Relaxed structures from a DFT study of Se on Si's site at the perfect screw dislocation in Si (Fd-3m)

They can include metastable forms and reference structures, such as a clean host or a free molecule. Learned potentials proposed many of the starting structures, and made any amorphous part.

The defect in the dipole's cell (SeSi575), relaxed in r2SCAN:
576
Lattice="20.3435 -18.8596 1.9249 19.8426 18.8596 -1.9245 0 0 15.3992" pbc="T T T"
Si 28.882 9.828 -0.928
Si 13.284 8.966 -0.696
Si 26.65 9.079 -0.713
Si 13.279 6.61 -0.627
Si 15.504 9.77 -0.559
Si 24.413 13.01 -0.568
Si 17.763 5.872 -0.458
Si 24.431 5.928 -0.509
Si 19.974 9.036 -0.49
Si 22.195 9.844 -0.526
Si 15.504 12.128 -0.537
Si 22.191 12.202 -0.484
Si 17.723 12.931 -0.454
Si 19.981 6.68 -0.441
Si 22.222 2.766 -0.278
Si 17.79 3.519 -0.314
Si 17.704 15.286 -0.332
Si 19.916 16.102 -0.303
Si 19.856 18.454 -0.062
Si 15.735 0.363 -0.025
Si 39.065 0.384 -0.008
Si 13.571 -0.453 0.051
Si 5.599 0.443 0.076
Si 28.784 0.555 0.296
Si 34.491 3.48 0.348
Si 24.645 -3.503 0.399
Si 13.504 -2.812 0.363
Si 5.488 2.787 0.352
Si 26.864 -2.688 0.541
Si 32.258 2.685 0.479
Si 11.318 -3.7 0.648
Si 7.719 3.511 0.604
Si 11.304 -6.019 0.727
Si 7.71 5.885 0.699
Si 29.143 -6.668 0.833
Si 29.984 6.753 0.932
Si 9.925 6.654 1.047
Si 9.925 9.018 0.966
Si 29.998 9.091 0.978
Si 9.05 -6.677 1.058
Si 31.357 -5.894 1.171
Si 27.742 6.028 1.217
Si 12.16 9.763 1.183
Si 31.348 -3.516 1.259
Si 27.647 3.711 1.342
Si 14.409 5.844 1.345
Si 25.541 9.854 1.259
Si 25.544 12.217 1.31
Si 6.766 -2.662 1.38
Si 12.205 2.678 1.35
Si 16.633 6.64 1.439
Si 23.319 6.709 1.426
Si 16.629 8.994 1.381
Si 23.315 9.066 1.386
Si 18.848 9.802 1.432
Si 14.38 12.912 1.371
Si 4.548 -3.486 1.498
Si 33.58 -2.79 1.494
Si 14.426 3.486 1.495
Si 21.101 5.902 1.494
Si 18.842 12.157 1.465
Si 21.06 12.965 1.462
Si 10.288 -0.549 1.604
Si 18.91 2.734 1.649
Si 25.497 2.802 1.59
Si 21.117 3.546 1.636
Si 21.035 15.318 1.593
Si 33.467 -0.441 1.757
Si 23.331 -0.384 1.93
Si 2.201 0.416 1.896
Si 12.406 0.354 1.885
Si 18.989 0.384 1.911
Si 25.492 0.438 1.86
Si 35.695 0.362 1.879
Si 16.782 -0.432 1.959
Si 6.68 -0.337 2.023
Si 19.152 -16.124 2.161
Si 21.365 -15.306 2.188
Si 21.276 -3.542 2.212
Si 16.832 -2.784 2.189
Si 35.637 2.706 2.221
Si 21.346 -12.951 2.326
Si 19.086 -6.702 2.339
Si 21.305 -5.896 2.349
Si 14.62 -3.587 2.294
Si 23.486 -2.726 2.26
Si 4.361 3.576 2.276
Si 16.878 -12.219 2.37
Si 23.564 -12.147 2.403
Si 16.872 -9.861 2.424
Si 23.564 -9.79 2.438
Si 19.094 -9.058 2.379
Si 14.63 -5.941 2.425
Si 14.655 -13.021 2.463
Si 25.789 -6.628 2.512
Si 10.155 -2.771 2.516
Si 12.405 -9.082 2.635
Si 25.784 -8.983 2.575
Si 12.415 -6.736 2.639
Si 28.038 -3.494 2.58
Si 31.138 3.48 2.551
Si 28.026 -5.862 2.698
Si 8.816 2.869 2.65
Si 31.144 5.849 2.724
Si 28.795 0.564 2.817
Si 8.713 0.564 2.929
Si 28.876 9.866 2.948
Si 11.059 5.85 3.041
Si 32.507 -6.745 3.093
Si 7.933 -5.861 3.05
Si 28.89 2.87 3.112
Si 7.946 -3.493 3.16
Si 30.248 -2.77 3.211
Si 11.062 3.484 3.182
Si 13.283 6.635 3.228
Si 26.648 6.735 3.196
Si 13.277 8.997 3.159
Si 26.651 9.09 3.173
Si 15.507 9.77 3.286
Si 22.191 9.837 3.324
Si 15.504 12.122 3.302
Si 24.409 12.999 3.273
Si 34.713 -3.59 3.409
Si 17.757 5.867 3.391
Si 24.428 5.939 3.356
Si 19.976 6.675 3.408
Si 19.97 9.031 3.359
Si 22.188 12.194 3.364
Si 17.721 12.934 3.393
Si 36.927 -2.787 3.528
Si 3.4 -2.719 3.478
Si 15.564 2.698 3.48
Si 17.779 3.511 3.537
Si 24.415 3.585 3.508
Si 17.703 15.289 3.513
Si 19.913 16.103 3.547
Si 22.219 2.767 3.594
Si 26.765 -0.341 3.726
Si 3.248 -0.378 3.809
Si 36.879 -0.433 3.75
Si 15.607 0.356 3.834
Si 22.288 0.416 3.844
Si 32.497 0.36 3.816
Si 39.086 0.383 3.813
Si 19.845 18.453 3.804
Si 13.382 -0.458 3.934
Si 20.1 -0.405 3.867
Si 5.412 0.437 3.893
Si 22.494 -16.093 4.086
Si 18.018 -15.346 4.115
Si 17.95 -3.571 4.129
Si 20.161 -2.756 4.109
Si 30.383 -0.548 4.124
Si 24.635 -3.489 4.245
Si 13.491 -2.802 4.213
Si 5.477 2.796 4.2
Si 34.51 3.486 4.219
Si 18.004 -12.989 4.271
Si 24.687 -12.931 4.33
Si 20.225 -12.181 4.261
Si 20.218 -9.823 4.306
Si 22.441 -9.018 4.348
Si 15.753 -6.727 4.336
Si 22.437 -6.659 4.299
Si 17.971 -5.926 4.259
Si 13.53 -12.242 4.438
Si 15.753 -9.084 4.366
Si 24.659 -5.851 4.394
Si 26.855 -2.668 4.361
Si 32.288 2.678 4.387
Si 26.91 -12.149 4.502
Si 13.534 -9.889 4.507
Si 26.91 -9.795 4.515
Si 11.259 -3.522 4.464
Si 7.66 3.686 4.489
Si 11.263 -5.895 4.566
Si 7.669 6.005 4.565
Si 29.146 -6.686 4.687
Si 30.02 6.647 4.723
Si 29.139 -9.044 4.761
Si 9.928 9.025 4.817
Si 30.017 9.014 4.789
Si 9.042 -6.64 4.932
Si 9.921 6.667 4.892
Si 31.399 -6.023 5.006
Si 31.414 -3.704 5.074
Si 27.802 5.887 5.062
Si 12.158 9.773 5.061
Si 25.525 9.879 5.115
Si 6.775 -2.696 5.203
Si 12.213 2.649 5.228
Si 27.813 3.513 5.166
Si 14.408 5.832 5.193
Si 16.627 8.997 5.232
Si 23.308 9.07 5.242
Si 25.528 12.232 5.169
Si 14.393 12.883 5.223
Si 4.553 -3.503 5.337
Si 33.605 -2.825 5.343
Si 14.431 3.47 5.349
Si 21.095 5.906 5.347
Si 16.631 6.638 5.291
Si 23.312 6.713 5.283
Si 18.848 9.803 5.281
Si 18.844 12.16 5.312
Si 21.064 12.97 5.31
Si 8.693 0.533 5.45
Si 25.579 2.789 5.41
Si 21.043 15.326 5.439
Si 18.901 2.735 5.501
Si 21.109 3.552 5.494
Si 33.676 -0.467 5.634
Si 6.574 -0.371 5.729
Si 18.968 0.383 5.74
Si 25.688 0.443 5.673
Si 35.837 0.356 5.734
Si 16.779 -0.436 5.763
Si 23.463 -0.374 5.771
Si 2.205 0.414 5.791
Si 12.302 0.324 5.88
Si 19.164 -16.127 5.998
Si 21.376 -15.314 6.031
Si 16.824 -2.786 6.03
Si 14.614 -3.595 6.139
Si 21.289 -3.531 6.066
Si 23.505 -2.717 6.117
Si 35.685 2.698 6.061
Si 4.364 3.575 6.129
Si 21.353 -12.958 6.173
Si 16.88 -12.214 6.221
Si 19.097 -9.051 6.232
Si 19.092 -6.695 6.193
Si 21.312 -5.887 6.202
Si 14.659 -13.018 6.321
Si 23.572 -12.154 6.252
Si 16.876 -9.856 6.276
Si 23.565 -9.798 6.286
Si 14.63 -5.95 6.265
Si 25.792 -9.016 6.418
Si 12.406 -6.732 6.439
Si 25.786 -6.653 6.356
Si 28.009 -3.503 6.401
Si 8.822 2.756 6.357
Si 12.404 -9.09 6.453
Si 28.011 -5.869 6.54
Si 10.163 -2.88 6.51
Si 31.131 3.473 6.463
Si 30.362 -0.581 6.643
Si 31.139 5.843 6.591
Si 10.267 -0.575 6.783
Si 28.895 9.802 6.774
Si 7.914 -5.85 6.92
Si 30.26 -2.888 6.915
Si 11.041 5.846 6.884
Si 32.505 -6.733 6.991
Si 7.914 -3.488 7.046
Si 11.028 3.478 7.005
Si 26.66 6.721 6.992
Si 13.283 8.965 7.005
Si 26.657 9.071 6.989
Si 28.923 2.766 7.116
Si 13.278 6.61 7.073
Si 15.505 9.766 7.142
Si 24.409 13.013 7.135
Si 34.734 -3.634 7.247
Si 17.761 5.875 7.244
Si 24.443 5.926 7.194
Si 19.97 9.039 7.212
Si 22.191 9.847 7.178
Si 15.508 12.121 7.164
Si 22.187 12.205 7.219
Si 17.725 12.927 7.246
Si 3.417 -2.72 7.321
Si 15.575 2.705 7.339
Si 24.469 3.571 7.338
Si 19.979 6.683 7.262
Si 36.933 -2.8 7.382
Si 22.25 2.767 7.427
Si 17.784 3.521 7.391
Si 17.708 15.282 7.366
Si 19.918 16.1 7.396
Si 32.416 0.298 7.506
Si 36.901 -0.45 7.634
Si 22.293 0.413 7.649
Si 19.861 18.451 7.635
Si 3.376 -0.376 7.669
Si 20.084 -0.403 7.693
Si 26.67 -0.368 7.718
Si 15.734 0.363 7.676
Si 39.083 0.378 7.68
Si 13.57 -0.454 7.752
Si 5.599 0.443 7.775
Si 22.498 -16.091 7.941
Si 18.05 -15.34 7.959
Si 17.943 -3.565 7.976
Si 20.156 -2.754 7.954
Si 28.793 0.535 7.987
Si 5.487 2.787 8.05
Si 34.544 3.471 8.039
Si 18.015 -12.987 8.116
Si 20.232 -12.179 8.106
Si 22.438 -6.663 8.149
Si 17.965 -5.922 8.108
Si 24.646 -3.504 8.097
Si 13.503 -2.813 8.063
Si 24.69 -12.929 8.189
Si 20.223 -9.824 8.153
Si 15.75 -9.083 8.217
Si 22.444 -9.019 8.196
Si 15.745 -6.726 8.187
Si 24.661 -5.862 8.241
Si 26.868 -2.695 8.235
Si 32.346 2.608 8.21
Si 13.523 -12.231 8.29
Si 11.318 -3.702 8.348
Si 7.718 3.51 8.303
Si 26.904 -12.128 8.401
Si 13.522 -9.867 8.356
Si 26.907 -9.778 8.393
Si 11.305 -6.022 8.426
Si 7.71 5.885 8.399
Si 29.144 -6.672 8.532
Si 29.143 -9.036 8.613
Si 30.031 6.641 8.602
Si 9.925 6.653 8.747
Si 9.924 9.017 8.667
Si 30.027 9.012 8.656
Si 9.056 -6.693 8.761
Si 31.361 -5.908 8.871
Si 27.772 5.999 8.909
Si 12.16 9.761 8.886
Si 31.361 -3.535 8.955
Si 27.792 3.681 9.013
Si 14.407 5.844 9.046
Si 25.545 9.849 8.957
Si 25.544 12.214 9.009
Si 6.761 -2.656 9.083
Si 12.201 2.678 9.051
Si 16.63 6.643 9.142
Si 23.324 6.707 9.124
Si 16.625 8.998 9.087
Si 23.317 9.065 9.084
Si 18.845 9.804 9.134
Si 14.385 12.9 9.078
Si 4.544 -3.484 9.2
Si 33.617 -2.876 9.167
Si 14.421 3.486 9.196
Si 21.104 5.902 9.193
Si 18.839 12.159 9.169
Si 21.056 12.967 9.165
Si 10.285 -0.549 9.304
Si 18.914 2.734 9.346
Si 25.59 2.796 9.275
Si 21.126 3.546 9.331
Si 21.031 15.321 9.297
Si 33.548 -0.55 9.38
Si 23.344 -0.38 9.63
Si 35.74 0.331 9.556
Si 2.204 0.416 9.595
Si 12.404 0.354 9.585
Si 18.988 0.384 9.611
Si 25.512 0.436 9.56
Si 16.782 -0.433 9.659
Si 6.676 -0.333 9.726
Si 19.186 -16.129 9.841
Si 21.387 -15.304 9.88
Si 21.281 -3.54 9.912
Si 16.831 -2.786 9.889
Si 35.725 2.681 9.864
Si 21.349 -12.95 10.024
Si 19.088 -6.701 10.039
Si 21.307 -5.894 10.049
Si 14.619 -3.591 9.994
Si 23.492 -2.723 9.959
Si 4.364 3.577 9.977
Si 16.884 -12.222 10.067
Si 23.567 -12.146 10.103
Si 16.874 -9.863 10.124
Si 23.566 -9.788 10.137
Si 19.096 -9.058 10.079
Si 14.63 -5.947 10.124
Si 14.663 -13.029 10.157
Si 25.792 -6.625 10.212
Si 10.153 -2.772 10.215
Si 31.161 3.457 10.235
Si 12.412 -9.093 10.331
Si 25.786 -8.981 10.274
Si 12.415 -6.743 10.337
Si 28.045 -3.489 10.276
Si 28.031 -5.86 10.397
Si 8.813 2.87 10.352
Si 28.812 0.563 10.507
Si 31.174 5.828 10.477
Si 8.711 0.564 10.63
Si 28.888 9.836 10.62
Si 7.933 -5.864 10.745
Si 11.058 5.85 10.741
Si 32.508 -6.748 10.798
Si 7.945 -3.495 10.857
Si 30.263 -2.769 10.902
Si 28.934 2.854 10.882
Si 11.06 3.484 10.883
Si 13.282 6.635 10.93
Si 26.664 6.716 10.889
Si 13.276 8.997 10.862
Si 26.66 9.074 10.864
Si 24.439 5.932 11.049
Si 15.504 9.776 10.995
Si 22.192 9.837 11.022
Si 15.5 12.131 11.018
Si 24.409 12.999 10.97
Si 34.723 -3.607 11.118
Si 17.756 5.866 11.09
Si 19.976 6.675 11.105
Si 19.97 9.031 11.057
Si 22.188 12.194 11.064
Si 17.718 12.937 11.1
Si 36.933 -2.796 11.231
Si 3.396 -2.717 11.18
Si 15.563 2.697 11.177
Si 17.778 3.51 11.231
Si 24.45 3.578 11.182
Si 17.698 15.293 11.225
Si 22.242 2.766 11.277
Si 19.908 16.105 11.254
Si 26.78 -0.337 11.432
Si 32.599 0.165 11.405
Si 3.244 -0.377 11.513
Si 36.891 -0.442 11.452
Si 15.606 0.355 11.533
Si 22.293 0.416 11.542
Si 39.094 0.378 11.513
Si 19.836 18.455 11.515
Si 13.38 -0.46 11.633
Si 20.103 -0.404 11.564
Si 5.408 0.44 11.596
Si 22.499 -16.094 11.787
Si 18.078 -15.346 11.8
Si 17.952 -3.571 11.829
Si 20.163 -2.756 11.807
Si 30.41 -0.538 11.802
Si 34.69 3.498 11.837
Si 24.64 -3.485 11.944
Si 13.49 -2.804 11.911
Si 5.473 2.798 11.904
Si 18.008 -12.991 11.969
Si 24.688 -12.929 12.03
Si 20.228 -12.18 11.961
Si 20.22 -9.822 12.006
Si 22.443 -9.017 12.048
Si 15.754 -6.729 12.036
Si 22.439 -6.657 11.998
Si 17.972 -5.926 11.958
Se 32.457 2.546 12.02
Si 13.541 -12.24 12.131
Si 15.755 -9.086 12.067
Si 24.662 -5.848 12.093
Si 26.862 -2.665 12.06
Si 26.91 -12.148 12.202
Si 13.535 -9.886 12.211
Si 26.91 -9.793 12.216
Si 11.258 -3.526 12.161
Si 7.658 3.687 12.191
Si 11.264 -5.9 12.261
Si 7.669 6.006 12.265
Si 29.146 -6.682 12.388
Si 30.016 6.67 12.442
Si 29.139 -9.041 12.461
Si 9.928 9.027 12.518
Si 30.008 9.03 12.487
Si 9.047 -6.663 12.612
Si 9.922 6.669 12.592
Si 31.399 -6.017 12.708
Si 31.409 -3.696 12.778
Si 27.802 5.885 12.77
Si 12.158 9.779 12.762
Si 25.529 9.874 12.804
Si 6.774 -2.694 12.899
Si 12.214 2.648 12.927
Si 27.79 3.511 12.897
Si 14.408 5.831 12.893
Si 16.628 8.996 12.934
Si 23.311 9.066 12.935
Si 25.531 12.228 12.861
Si 14.382 12.913 12.935
Si 4.553 -3.503 13.036
Si 33.597 -2.821 13.039
Si 14.433 3.469 13.048
Si 21.095 5.905 13.041
Si 16.631 6.637 12.991
Si 23.312 6.71 12.974
Si 18.849 9.802 12.981
Si 18.845 12.16 13.014
Si 21.065 12.969 13.011
Si 25.558 2.794 13.116
Si 21.043 15.326 13.141
Si 8.692 0.533 13.15
Si 18.904 2.734 13.19
Si 21.113 3.55 13.175
Si 33.683 -0.462 13.358
Si 6.573 -0.37 13.428
Si 18.969 0.382 13.435
Si 25.689 0.449 13.376
Si 35.846 0.351 13.434
Si 16.779 -0.436 13.461
Si 23.465 -0.373 13.47
Si 2.199 0.415 13.496
Si 12.302 0.324 13.579
Si 19.174 -16.132 13.704
Si 21.382 -15.315 13.736
Si 16.824 -2.786 13.729
Si 14.614 -3.595 13.837
Si 21.29 -3.532 13.765
Si 23.507 -2.716 13.817
Si 35.67 2.688 13.782
Si 4.359 3.576 13.834
Si 21.354 -12.959 13.874
Si 16.876 -12.225 13.924
Si 19.094 -9.056 13.932
Si 19.09 -6.698 13.893
Si 21.311 -5.889 13.901
Si 14.639 -13.019 14.022
Si 23.572 -12.153 13.953
Si 16.87 -9.862 13.978
Si 23.565 -9.797 13.987
Si 14.629 -5.949 13.964
Si 25.792 -9.013 14.118
Si 12.405 -6.73 14.139
Si 25.787 -6.65 14.056
Si 28.009 -3.493 14.105
Si 8.823 2.756 14.057
Si 12.399 -9.087 14.154
Si 28.011 -5.861 14.241
Si 10.164 -2.882 14.208
Si 30.362 -0.548 14.333
Si 30.888 3.677 14.336
Si 31.088 5.973 14.368
Si 10.267 -0.576 14.482
Si 7.916 -5.858 14.604
Si 30.256 -2.86 14.614
Si 11.042 5.846 14.583
Si 32.501 -6.725 14.695
Si 7.916 -3.494 14.735
Si 11.03 3.478 14.704
Si 26.645 6.73 14.688
Si 28.8 2.817 14.908
Si 34.709 -3.59 14.974
Si 3.417 -2.72 15.021
Si 15.58 2.705 15.036
Si 24.427 3.574 15.031
Si 36.921 -2.786 15.092
Si 32.396 0.359 15.201
Si 22.286 0.413 15.345
Si 3.375 -0.376 15.37
Si 20.081 -0.405 15.391
Si 26.667 -0.358 15.424
Si 36.877 -0.436 15.36
Si 22.491 -16.092 15.651
Si 18.04 -15.34 15.657
Si 17.942 -3.566 15.675
Si 20.154 -2.755 15.653
Si 18.01 -12.987 15.821
Si 20.229 -12.181 15.806
Si 22.437 -6.663 15.848
Si 17.964 -5.922 15.807
Si 24.689 -12.928 15.89
Si 20.22 -9.825 15.854
Si 15.746 -9.081 15.918
Si 22.442 -9.02 15.895
Si 15.744 -6.724 15.887
Si 24.66 -5.861 15.941
Si 13.502 -12.224 16.006
Si 26.904 -12.127 16.101
Si 13.516 -9.861 16.056
Si 26.908 -9.777 16.093
Si 29.143 -9.032 16.313
